WC gives ScYNa2Te4 in P2/m (remark: doubtful: it includes the strain energy of another functional's geometry) an energy of formation of -1.27 eV/atom.